Relaxed structures from a DFT study of interstitial O near the interface of orthorhombic Hf0.5Zr0.5O2(100) on amorphous Al2O3

They can include metastable forms and reference structures, such as a clean host or a free molecule. Learned potentials proposed many of the starting structures, and made any amorphous part.

A periodic cell (Al54Hf25O182Zr25, charge -2), relaxed in r2SCAN:
286
Lattice="11.3069 0 0 0.0483 11.343 0 0 0 24.4208" pbc="T T T"
O 7.1 3.984 0.049
O 6.158 1.625 0.069
O 8.621 6.107 0.121
O 3.611 8.193 0.116
O 7.543 8.66 0.065
O 4.493 10.747 0.051
O 1.39 3.415 0.162
O 4.663 4.486 0.184
O 10.081 10.072 0.394
O 8.915 2.162 0.451
O 11.118 6.465 0.495
O 1.82 10.996 0.516
Zr 6.375 11.161 0.986
Zr 8.862 4.26 1.145
Zr 4.145 6.415 1.064
Zr 1.893 1.647 1.151
Zr 11.1 8.312 1.277
Hf 5.507 3.069 1.442
Hf 1.074 5.082 1.416
Hf 7.547 7.208 1.476
Hf 3.291 9.748 1.496
Hf 9.84 0.587 1.588
O 3.782 1.799 1.762
O 8.125 10.902 1.964
O 10.65 4.064 2.062
O 5.964 6.052 2.123
O 1.574 8.612 2.071
O 9.398 7.956 2.391
O 5.082 10.328 2.438
O 0.396 1.13 2.497
O 7.291 3.458 2.548
O 2.791 5.655 2.521
O 6.081 1.268 2.694
O 3.949 8.037 2.747
O 1.607 3.407 2.768
O 8.397 5.682 2.754
O 10.488 10.314 2.929
O 0.371 6.452 3.05
O 6.987 8.428 3.096
O 2.641 10.923 3.136
O 9.372 1.841 3.162
O 4.853 3.849 3.229
Zr 4.372 0.623 3.731
Zr 11.125 2.895 3.791
Zr 6.585 5.114 3.82
Zr 2.179 7.446 3.791
Zr 8.632 9.647 3.79
Hf 9.91 6.369 4.042
Hf 7.56 1.951 4.087
Hf 3.052 4.076 4.111
Hf 0.781 10.871 4.104
Hf 5.38 8.456 4.386
O 3.073 1.957 4.542
O 5.082 6.292 4.482
O 7.779 0.015 4.6
O 9.937 4.356 4.648
O 0.914 8.838 4.62
O 0.133 1.261 5.116
O 9.332 8.064 5.052
O 6.923 3.589 5.231
O 2.367 5.816 5.156
O 4.782 10.337 5.173
O 8 5.93 5.331
O 5.768 1.387 5.362
O 1.234 3.543 5.392
O 3.439 8.145 5.353
O 7.225 9.233 5.466
O 10.373 10.367 5.494
O 8.881 2.115 5.848
O 11.117 6.515 5.821
O 2.098 11.05 5.847
O 4.051 4.061 5.905
O 5.756 7.688 6.331
Zr 1.982 1.779 6.368
Zr 8.704 4.174 6.429
Zr 4.249 6.244 6.415
Zr 11.04 8.622 6.394
Zr 6.55 11.038 6.351
Hf 7.781 7.56 6.599
Hf 9.989 0.648 6.715
Hf 0.977 5.131 6.737
Hf 5.495 3.003 6.826
Hf 3.289 9.675 6.763
O 5.881 5.264 7.14
O 3.79 1.645 7.278
O 10.539 4.021 7.332
O 1.539 8.571 7.311
O 8.336 10.903 7.347
O 0.481 1.114 7.732
O 2.753 5.624 7.785
O 9.551 7.986 7.761
O 5.106 10.21 7.802
O 7.413 3.333 7.89
O 6.173 1.174 8.019
O 8.344 5.778 7.964
O 1.598 3.379 8.055
O 3.845 7.978 8.066
O 10.676 10.215 8.05
O 7.194 8.532 8.421
O 9.454 1.704 8.544
O 0.365 6.286 8.465
O 2.709 10.779 8.521
O 4.885 3.657 8.725
Zr 4.404 0.611 9.017
Zr 6.59 5.06 9.048
Zr 2.113 7.378 9.031
Zr 11.101 2.854 9.054
Zr 8.877 9.732 9.054
Hf 9.847 6.399 9.314
Hf 5.397 8.603 9.344
Hf 0.845 10.832 9.291
Hf 7.628 1.845 9.425
Hf 3.049 3.974 9.401
O 5.379 6.528 9.73
O 3.123 1.913 9.942
O 0.942 8.82 9.932
O 10.039 4.365 9.989
O 7.716 11.162 9.983
O 0.198 1.18 10.342
O 2.416 5.722 10.296
O 9.302 8.11 10.412
O 6.979 3.55 10.457
O 4.741 10.324 10.515
O 8.067 5.872 10.561
O 10.307 10.433 10.643
O 5.731 1.33 10.708
O 1.303 3.471 10.747
O 3.533 8.049 10.693
O 6.775 8.875 11.001
O 8.904 2.026 11.195
O 11.118 6.607 11.188
O 2.104 10.89 11.23
O 4.343 4.245 11.275
Zr 1.894 1.529 11.564
Zr 4.099 6.276 11.647
Zr 11.07 8.754 11.643
Zr 8.65 4.171 11.677
Zr 6.522 10.853 11.686
Hf 0.823 5.073 11.893
Hf 7.888 7.419 11.946
Hf 3.412 9.54 12.107
Hf 10.028 0.61 12.164
Hf 5.389 2.749 12.18
O 5.916 6.824 12.333
O 10.481 4.122 12.672
O 8.455 10.678 12.702
O 3.459 1.98 12.762
O 2.368 5.929 12.773
O 1.513 8.529 12.809
O 0.397 1.626 12.968
O 7.111 3.418 13.012
O 8.35 5.724 13.124
O 9.684 8.086 13.135
O 11.118 10.351 13.129
O 6.14 0.928 13.201
O 5.217 9.801 13.211
O 3.833 7.708 13.46
O 7.395 8.264 13.823
O 9.439 1.976 13.934
O 1.389 3.868 13.936
Al 5.645 7.799 13.894
O 2.879 10.447 13.905
Al 10.984 2.973 13.96
Al 2.12 7.175 14.066
Al 8.69 9.508 14.066
Al 2.923 2.897 14.19
O 4.431 3.808 14.162
Al 1.21 9.917 14.19
Al 7.932 2.728 14.381
O 0.318 6.371 14.487
Al 10.179 7.351 14.738
Al 6.414 0.328 14.825
Al 7.698 5.731 14.761
O 5.949 6.086 14.802
Al 4.233 9.95 14.998
Al 4.488 5.183 15.207
O 1.589 8.432 15.308
O 7.793 10.548 15.256
O 8.113 4.136 15.448
Al 0.98 4.96 15.411
O 2.771 5.835 15.382
O 10.042 9.045 15.409
O 7.006 1.806 15.501
O 5.29 8.524 15.501
O 2.368 2.087 15.554
O 10.823 3.86 15.611
O 0.78 10.976 15.637
O 8.922 6.61 15.748
O 5.08 11.327 15.801
Al 1.648 0.905 16.51
O 3.259 9.939 16.525
Al 11.027 9.957 16.585
Al 9.392 3.964 16.685
Al 8.222 10.296 16.95
O 4.455 4.894 16.962
Al 6.123 8.149 17.012
Al 2.227 8.652 16.959
Al 7.334 1.98 17.192
O 1.178 5.232 17.234
O 9.083 2.308 17.311
O 7.86 8.628 17.337
O 6.656 6.456 17.436
O 9.822 10.887 17.438
Al 2.933 5.675 17.474
Al 4.349 11.014 17.487
O 7.3 0.283 17.739
Al 8.568 6.884 17.675
O 0.455 1.382 17.756
O 3.108 7.394 17.778
O 0.736 9.186 17.822
O 2.784 0.635 17.853
O 6.451 3.219 17.893
Al 5.947 4.855 17.913
O 5.354 9.431 17.937
O 9.014 5.08 17.998
Al 10.1 1.165 18.258
O 10.344 7.166 18.251
Al 0.226 5.865 18.598
O 5.064 0.333 18.991
Al 1.638 1.097 19.168
O 3.117 5.359 19.303
Al 0.05 8.352 19.309
Al 6.891 0.122 19.451
O 1.224 7.015 19.488
Al 5.008 9.228 19.625
O 1.681 2.857 19.737
O 5.862 4.943 19.676
O 7.999 6.816 19.708
O 10.209 2.141 19.784
O 10.869 4.753 19.789
Al 3.066 7.252 19.771
O 3.227 9.213 19.839
O 5.005 7.487 19.861
O 8.808 0.2 19.961
Al 9.054 5.147 19.961
O 0.522 11.197 19.973
O 9.829 8.921 20.125
Al 3.056 3.894 20.247
O 4.45 2.844 20.33
O 8.123 3.715 20.305
Al 6.324 6.466 20.333
Al 4.431 1.089 20.442
O 6.824 1.639 20.351
Al 0.096 3.217 20.425
O 6.42 10.046 20.354
O 2.754 0.554 20.498
Al 6.28 3.385 20.487
Al 8.607 1.997 20.628
Al 2.055 10.25 20.748
Al 10.251 10.601 20.669
O 0.822 8.951 20.975
Al 8.92 7.712 21.151
O 9.324 5.996 21.563
O 3.042 7.189 21.802
O 2.511 4.311 21.932
O 4.99 0.308 21.953
O 7.736 8.721 22.009
O 0.223 2.756 22.126
O 6.436 6.255 22.062
Al 6.318 10.319 22.116
O 6.248 3.519 22.286
O 8.747 2.066 22.386
O 0.471 6.36 22.43
Al 0.277 8.121 22.422
O 2.776 10.107 22.41
O 10.296 10.591 22.418
O 5.292 8.899 22.521
Al 2.132 5.918 22.649
Al 3.594 8.572 22.818
Al 1.796 2.995 22.924
O 9.865 8.004 22.865
Al 3.634 0.148 23.111
Al 6.591 7.789 23.089
Al 10.06 5.998 23.294
O 2.728 1.61 23.369
Al 7.325 2.493 23.433
Al 10.18 2.455 23.427
Al 6.039 4.985 23.401
Al 8.838 9.593 23.418
O 7.438 10.886 23.378
O 10.042 4.214 23.767
O 0.809 8.938 23.846
Al 0.25 10.682 23.851
O 11.124 1.101 24.262
O 5.884 6.706 24.293
O 2.412 5.856 24.374

A periodic cell (Al54Hf25O182Zr25), relaxed in r2SCAN:
286
Lattice="11.3069 0 0 0.0483 11.343 0 0 0 24.4208" pbc="T T T"
O 7.104 3.971 0.039
O 6.192 1.608 0.083
O 3.612 8.192 0.096
O 7.515 8.706 0.104
O 4.483 10.786 0.084
O 1.383 3.417 0.157
O 4.687 4.489 0.215
O 8.618 6.128 0.15
O 10.072 10.098 0.37
O 8.973 2.188 0.488
O 11.126 6.466 0.506
O 1.807 10.998 0.515
Zr 6.416 11.112 0.935
Zr 4.136 6.398 1.041
Zr 1.905 1.659 1.133
Zr 8.858 4.266 1.143
Zr 11.09 8.338 1.217
Hf 1.07 5.077 1.405
Hf 3.251 9.743 1.447
Hf 9.867 0.631 1.542
Hf 5.534 3.054 1.459
Hf 7.544 7.224 1.492
O 3.784 1.833 1.79
O 1.549 8.597 2.041
O 8.164 10.95 1.952
O 10.638 4.066 2.074
O 5.927 6.168 2.217
O 9.437 7.934 2.4
O 0.404 1.146 2.491
O 2.79 5.644 2.516
O 5.09 10.221 2.462
O 7.301 3.433 2.568
O 6.067 1.23 2.697
O 3.876 8.005 2.707
O 1.607 3.399 2.768
O 8.367 5.689 2.794
O 10.565 10.282 2.85
O 0.376 6.412 3.091
O 7.088 8.545 3.085
O 2.645 10.932 3.11
O 9.38 1.78 3.208
O 4.868 3.938 3.228
Zr 4.354 0.636 3.718
Zr 8.782 9.689 3.695
Zr 11.123 2.909 3.785
Zr 2.122 7.448 3.756
Zr 6.586 5.154 3.865
Hf 7.55 1.883 4.087
Hf 3.051 4.064 4.099
Hf 9.895 6.377 4.057
Hf 5.329 8.652 4.09
Hf 0.801 10.918 4.084
O 3.117 1.987 4.579
O 0.944 8.868 4.614
O 7.742 11.178 4.61
O 9.959 4.358 4.664
O 5.377 6.584 4.687
O 0.143 1.293 5.123
O 2.389 5.837 5.123
O 9.275 8.127 5.066
O 4.704 10.39 5.116
O 6.909 3.57 5.223
O 5.795 1.322 5.369
O 1.27 3.561 5.4
O 8.062 5.903 5.402
O 3.535 8.155 5.35
O 10.377 10.398 5.42
O 6.743 8.924 5.715
O 8.841 2.065 5.836
O 11.116 6.561 5.819
O 2.063 11.067 5.836
O 4.186 4.168 5.867
Zr 1.953 1.791 6.396
Zr 8.704 4.129 6.433
Zr 4.092 6.333 6.36
Zr 11.064 8.667 6.378
Zr 6.529 10.919 6.383
Hf 9.99 0.641 6.711
Hf 0.925 5.131 6.747
Hf 7.94 7.556 6.673
Hf 3.257 9.695 6.747
Hf 5.475 2.864 6.777
O 5.827 5.535 7.205
O 6.011 6.968 7.227
O 3.788 1.637 7.268
O 10.538 4 7.326
O 1.539 8.554 7.286
O 8.355 10.838 7.289
O 0.465 1.122 7.738
O 2.715 5.621 7.743
O 7.307 3.361 7.839
O 9.627 7.965 7.786
O 5.064 10.16 7.771
O 6.164 1.114 8.033
O 8.349 5.754 8.002
O 3.818 7.966 8.032
O 10.691 10.226 8.016
O 1.597 3.371 8.06
O 7.257 8.64 8.437
O 9.418 1.719 8.514
O 0.366 6.249 8.481
O 2.692 10.784 8.501
O 4.895 3.752 8.607
Zr 4.398 0.555 9.05
Zr 2.109 7.364 9.048
Zr 11.105 2.841 9.075
Zr 6.625 5.046 9.134
Zr 8.906 9.746 9.085
Hf 5.433 8.529 9.325
Hf 0.844 10.822 9.306
Hf 7.617 1.819 9.434
Hf 3.076 3.959 9.394
Hf 9.871 6.377 9.365
O 5.377 6.489 9.79
O 3.155 1.912 9.934
O 0.931 8.806 9.917
O 10.037 4.345 9.997
O 7.735 11.161 9.989
O 0.201 1.177 10.332
O 2.435 5.699 10.275
O 6.991 3.525 10.45
O 9.305 8.101 10.425
O 4.757 10.28 10.472
O 8.068 5.849 10.589
O 10.327 10.43 10.645
O 5.724 1.306 10.718
O 1.31 3.455 10.748
O 3.532 8.021 10.679
O 6.773 8.844 10.996
O 8.907 2.007 11.186
O 4.365 4.211 11.243
O 11.125 6.587 11.191
O 2.122 10.887 11.202
Zr 1.892 1.522 11.567
Zr 8.658 4.145 11.713
Zr 4.11 6.254 11.654
Zr 11.071 8.742 11.662
Zr 6.515 10.822 11.698
Hf 0.829 5.048 11.908
Hf 7.891 7.41 11.975
Hf 3.41 9.512 12.103
Hf 10.017 0.599 12.19
Hf 5.372 2.72 12.216
O 5.923 6.803 12.347
O 10.482 4.103 12.676
O 8.456 10.656 12.703
O 3.45 1.963 12.769
O 2.373 5.912 12.764
O 1.519 8.515 12.795
O 0.397 1.614 12.968
O 7.111 3.394 13.013
O 8.351 5.707 13.14
O 9.687 8.075 13.143
O 11.127 10.341 13.126
O 6.14 0.905 13.21
O 5.211 9.788 13.176
O 3.832 7.694 13.448
O 7.391 8.258 13.832
O 9.432 1.969 13.93
O 1.385 3.86 13.927
Al 5.639 7.78 13.901
O 2.88 10.435 13.89
Al 10.987 2.959 13.974
O 4.432 3.8 14.141
Al 2.122 7.158 14.066
Al 8.687 9.5 14.087
Al 2.917 2.894 14.194
Al 1.214 9.912 14.2
Al 7.929 2.726 14.4
O 0.323 6.36 14.477
Al 6.414 0.331 14.845
Al 7.698 5.734 14.779
O 5.946 6.08 14.807
Al 10.192 7.348 14.753
Al 4.223 9.95 15.003
Al 4.489 5.168 15.208
O 1.592 8.424 15.298
O 7.795 10.553 15.265
Al 0.979 4.953 15.416
O 2.772 5.818 15.373
O 10.045 9.048 15.41
O 6.988 1.816 15.516
O 8.107 4.137 15.457
O 5.281 8.526 15.491
O 2.364 2.091 15.557
O 10.82 3.856 15.61
O 0.779 10.977 15.636
O 8.931 6.608 15.755
O 5.071 11.325 15.798
Al 1.656 0.901 16.513
O 3.244 9.945 16.522
Al 11.022 9.966 16.591
Al 9.39 3.975 16.691
O 4.455 4.881 16.96
Al 6.12 8.149 17.004
Al 2.221 8.648 16.956
Al 8.217 10.302 16.964
Al 7.326 1.989 17.209
O 1.174 5.233 17.233
O 9.078 2.317 17.302
O 7.858 8.63 17.334
O 6.654 6.457 17.429
O 9.819 10.897 17.447
Al 2.933 5.668 17.474
Al 4.344 11.011 17.488
O 7.295 0.29 17.75
Al 8.564 6.888 17.68
O 0.463 1.392 17.751
O 3.107 7.39 17.771
O 0.731 9.184 17.817
O 2.789 0.639 17.86
O 6.447 3.217 17.941
Al 5.945 4.86 17.918
O 5.348 9.43 17.922
O 8.998 5.082 18.006
Al 10.109 1.185 18.235
O 10.339 7.165 18.256
Al 0.223 5.865 18.601
O 5.059 0.304 19.005
Al 1.641 1.103 19.171
O 3.114 5.36 19.299
Al 0.047 8.351 19.305
Al 6.894 0.114 19.463
O 1.222 7.015 19.488
Al 5 9.241 19.608
O 1.672 2.86 19.739
O 5.853 4.959 19.68
O 7.985 6.824 19.717
O 10.195 2.129 19.781
O 10.857 4.754 19.79
Al 3.064 7.255 19.758
O 3.221 9.22 19.834
O 4.996 7.5 19.864
O 8.78 0.189 19.996
Al 9.043 5.148 19.964
O 0.522 11.203 19.971
O 9.828 8.917 20.133
Al 3.052 3.895 20.238
O 4.445 2.844 20.314
O 8.117 3.712 20.317
Al 6.309 6.478 20.34
Al 4.434 1.091 20.44
O 6.809 1.635 20.365
Al 0.083 3.216 20.414
O 6.424 10.026 20.352
O 2.753 0.564 20.512
Al 6.27 3.386 20.453
Al 8.597 1.989 20.636
Al 2.053 10.258 20.742
Al 10.247 10.606 20.656
O 0.822 8.957 20.97
Al 8.905 7.714 21.142
O 9.312 6.006 21.571
O 3.039 7.185 21.795
O 2.513 4.308 21.931
O 4.999 0.312 21.959
O 7.741 8.725 22.038
O 0.21 2.77 22.122
O 6.418 6.271 22.076
Al 6.32 10.315 22.102
O 6.215 3.532 22.271
O 8.729 2.073 22.404
O 0.464 6.365 22.433
Al 0.272 8.124 22.405
O 2.78 10.113 22.412
O 10.287 10.592 22.406
O 5.294 8.911 22.548
Al 2.125 5.916 22.634
Al 3.59 8.568 22.791
Al 1.788 2.994 22.911
O 9.867 8.005 22.898
Al 3.638 0.156 23.101
Al 6.586 7.796 23.109
Al 10.057 6.012 23.291
O 2.728 1.615 23.384
Al 7.271 2.505 23.378
Al 10.177 2.48 23.419
Al 6.043 4.99 23.396
Al 8.843 9.602 23.402
O 7.432 10.893 23.378
O 10.035 4.235 23.774
O 0.813 8.955 23.823
Al 0.245 10.696 23.813
O 11.141 1.113 24.231
O 5.913 6.697 24.328
O 2.411 5.847 24.364

A periodic cell (Al54Hf25O182Zr25), relaxed in r2SCAN:
286
Lattice="11.3069 0 0 0.0483 11.343 0 0 0 24.4208" pbc="T T T"
O 7.105 3.972 0.04
O 6.192 1.608 0.084
O 3.613 8.192 0.096
O 7.516 8.706 0.104
O 4.484 10.786 0.083
O 1.383 3.418 0.157
O 4.688 4.489 0.215
O 8.619 6.129 0.15
O 10.072 10.099 0.37
O 8.972 2.189 0.488
O 11.126 6.467 0.505
O 1.807 10.998 0.515
Zr 6.417 11.113 0.935
Zr 4.136 6.398 1.042
Zr 1.906 1.659 1.134
Zr 8.858 4.267 1.143
Zr 11.09 8.339 1.217
Hf 1.07 5.078 1.405
Hf 3.252 9.743 1.447
Hf 9.867 0.631 1.542
Hf 5.535 3.054 1.459
Hf 7.544 7.225 1.493
O 3.785 1.833 1.789
O 1.55 8.597 2.041
O 8.164 10.95 1.952
O 10.639 4.066 2.074
O 5.928 6.168 2.217
O 9.437 7.934 2.4
O 0.404 1.146 2.491
O 2.79 5.644 2.515
O 5.09 10.222 2.462
O 7.302 3.434 2.568
O 6.067 1.23 2.697
O 3.877 8.006 2.706
O 1.607 3.4 2.768
O 8.367 5.69 2.794
O 10.565 10.283 2.849
O 0.376 6.412 3.091
O 7.088 8.546 3.085
O 2.645 10.933 3.109
O 9.38 1.78 3.207
O 4.868 3.938 3.228
Zr 4.354 0.637 3.718
Zr 8.783 9.689 3.695
Zr 11.124 2.909 3.785
Zr 2.122 7.448 3.756
Zr 6.587 5.154 3.865
Hf 7.55 1.883 4.087
Hf 3.052 4.064 4.099
Hf 9.896 6.377 4.057
Hf 5.329 8.652 4.09
Hf 0.801 10.918 4.084
O 3.118 1.988 4.579
O 0.944 8.868 4.613
O 7.742 11.179 4.609
O 9.96 4.358 4.664
O 5.378 6.584 4.686
O 0.143 1.293 5.123
O 2.389 5.837 5.123
O 9.275 8.128 5.066
O 4.704 10.391 5.116
O 6.909 3.57 5.223
O 5.796 1.323 5.369
O 1.27 3.562 5.4
O 8.062 5.903 5.402
O 3.535 8.156 5.35
O 10.377 10.398 5.419
O 6.743 8.924 5.715
O 8.841 2.066 5.836
O 11.116 6.561 5.819
O 2.063 11.068 5.836
O 4.187 4.168 5.867
Zr 1.954 1.791 6.396
Zr 8.704 4.129 6.433
Zr 4.092 6.333 6.36
Zr 11.064 8.668 6.379
Zr 6.529 10.919 6.384
Hf 9.991 0.641 6.711
Hf 0.925 5.131 6.747
Hf 7.941 7.556 6.673
Hf 3.257 9.696 6.747
Hf 5.475 2.864 6.777
O 5.827 5.535 7.205
O 6.012 6.968 7.227
O 3.789 1.637 7.268
O 10.538 4 7.326
O 1.54 8.555 7.286
O 8.355 10.838 7.289
O 0.465 1.122 7.738
O 2.715 5.621 7.743
O 7.307 3.362 7.839
O 9.627 7.966 7.786
O 5.064 10.161 7.771
O 6.164 1.115 8.033
O 8.35 5.754 8.002
O 3.819 7.966 8.032
O 10.691 10.226 8.016
O 1.597 3.372 8.06
O 7.258 8.64 8.436
O 9.419 1.719 8.513
O 0.367 6.249 8.481
O 2.692 10.784 8.501
O 4.896 3.753 8.607
Zr 4.398 0.555 9.05
Zr 2.11 7.364 9.048
Zr 11.105 2.841 9.075
Zr 6.626 5.047 9.134
Zr 8.907 9.746 9.085
Hf 5.433 8.53 9.325
Hf 0.845 10.822 9.306
Hf 7.617 1.82 9.434
Hf 3.077 3.96 9.394
Hf 9.872 6.378 9.365
O 5.378 6.489 9.79
O 3.155 1.912 9.933
O 0.932 8.806 9.917
O 10.037 4.345 9.997
O 7.736 11.162 9.988
O 0.201 1.177 10.332
O 2.435 5.699 10.275
O 6.991 3.525 10.45
O 9.305 8.101 10.425
O 4.758 10.28 10.472
O 8.068 5.849 10.589
O 10.328 10.43 10.645
O 5.725 1.307 10.718
O 1.31 3.455 10.748
O 3.532 8.021 10.679
O 6.773 8.845 10.997
O 8.908 2.007 11.186
O 4.365 4.212 11.243
O 11.126 6.588 11.191
O 2.122 10.887 11.201
Zr 1.893 1.522 11.567
Zr 8.658 4.145 11.713
Zr 4.11 6.254 11.654
Zr 11.072 8.743 11.662
Zr 6.515 10.822 11.698
Hf 0.83 5.048 11.908
Hf 7.891 7.41 11.975
Hf 3.41 9.512 12.102
Hf 10.018 0.599 12.19
Hf 5.373 2.721 12.215
O 5.923 6.803 12.348
O 10.483 4.103 12.676
O 8.457 10.657 12.703
O 3.45 1.963 12.769
O 2.373 5.912 12.764
O 1.52 8.515 12.795
O 0.397 1.614 12.967
O 7.111 3.394 13.013
O 8.352 5.708 13.139
O 9.688 8.075 13.143
O 11.128 10.341 13.126
O 6.141 0.905 13.209
O 5.211 9.788 13.176
O 3.833 7.695 13.448
O 7.391 8.258 13.832
O 9.433 1.969 13.93
O 1.386 3.861 13.926
Al 5.64 7.78 13.901
O 2.88 10.436 13.89
Al 10.987 2.96 13.974
O 4.433 3.8 14.142
Al 2.123 7.158 14.066
Al 8.687 9.5 14.087
Al 2.918 2.894 14.194
Al 1.215 9.912 14.199
Al 7.929 2.726 14.4
O 0.324 6.361 14.478
Al 6.415 0.332 14.844
Al 7.699 5.734 14.778
O 5.946 6.08 14.808
Al 10.192 7.348 14.753
Al 4.223 9.95 15.002
Al 4.49 5.169 15.208
O 1.592 8.424 15.298
O 7.795 10.554 15.265
Al 0.98 4.953 15.416
O 2.773 5.818 15.373
O 10.045 9.048 15.41
O 6.989 1.816 15.516
O 8.108 4.137 15.457
O 5.281 8.527 15.491
O 2.364 2.092 15.557
O 10.821 3.856 15.61
O 0.78 10.977 15.636
O 8.931 6.608 15.755
O 5.071 11.325 15.798
Al 1.656 0.902 16.513
O 3.245 9.945 16.522
Al 11.022 9.966 16.591
Al 9.391 3.976 16.691
O 4.455 4.882 16.96
Al 6.121 8.149 17.004
Al 2.222 8.649 16.956
Al 8.217 10.303 16.963
Al 7.327 1.989 17.208
O 1.175 5.233 17.233
O 9.078 2.317 17.302
O 7.858 8.631 17.335
O 6.654 6.458 17.43
O 9.819 10.897 17.447
Al 2.933 5.669 17.474
Al 4.345 11.011 17.488
O 7.296 0.291 17.749
Al 8.565 6.889 17.68
O 0.463 1.393 17.751
O 3.108 7.391 17.771
O 0.731 9.184 17.817
O 2.79 0.639 17.859
O 6.448 3.217 17.94
Al 5.945 4.861 17.918
O 5.348 9.43 17.922
O 8.999 5.083 18.006
Al 10.109 1.186 18.235
O 10.339 7.165 18.256
Al 0.224 5.865 18.601
O 5.06 0.305 19.005
Al 1.641 1.104 19.171
O 3.115 5.361 19.299
Al 0.048 8.351 19.305
Al 6.895 0.115 19.463
O 1.223 7.016 19.488
Al 5.001 9.241 19.608
O 1.673 2.861 19.739
O 5.853 4.959 19.68
O 7.986 6.825 19.717
O 10.196 2.13 19.781
O 10.857 4.755 19.79
Al 3.065 7.255 19.758
O 3.221 9.221 19.834
O 4.996 7.5 19.864
O 8.781 0.189 19.996
Al 9.043 5.148 19.964
O 0.523 11.203 19.971
O 9.828 8.918 20.133
Al 3.052 3.895 20.238
O 4.446 2.844 20.315
O 8.117 3.713 20.317
Al 6.309 6.478 20.34
Al 4.434 1.092 20.44
O 6.809 1.635 20.365
Al 0.083 3.216 20.414
O 6.425 10.026 20.352
O 2.754 0.565 20.512
Al 6.27 3.387 20.453
Al 8.597 1.989 20.635
Al 2.053 10.258 20.741
Al 10.247 10.607 20.656
O 0.823 8.958 20.97
Al 8.905 7.714 21.142
O 9.312 6.007 21.571
O 3.039 7.185 21.795
O 2.513 4.309 21.93
O 4.999 0.312 21.959
O 7.742 8.726 22.037
O 0.211 2.771 22.121
O 6.418 6.272 22.076
Al 6.321 10.315 22.102
O 6.216 3.532 22.271
O 8.73 2.074 22.404
O 0.464 6.366 22.433
Al 0.273 8.125 22.405
O 2.78 10.114 22.412
O 10.288 10.592 22.406
O 5.294 8.911 22.548
Al 2.126 5.916 22.634
Al 3.591 8.569 22.791
Al 1.789 2.994 22.911
O 9.868 8.006 22.898
Al 3.639 0.156 23.101
Al 6.586 7.797 23.109
Al 10.057 6.013 23.291
O 2.729 1.616 23.384
Al 7.272 2.505 23.379
Al 10.178 2.48 23.418
Al 6.043 4.991 23.396
Al 8.843 9.602 23.402
O 7.432 10.894 23.377
O 10.035 4.236 23.774
O 0.813 8.956 23.823
Al 0.245 10.697 23.813
O 11.141 1.114 24.231
O 5.914 6.698 24.328
O 2.412 5.848 24.364
